PET-OMAD-S (machine-learned potential) gives Zr6N6Te2S (P-31m) (remark: doubtful: the cell and its end members may not have kept one structure) a mixing enthalpy with respect to P3̄m1 Zr₂N₂Te and P3̄m1 Zr₂N₂S of 39.45 meV/atom.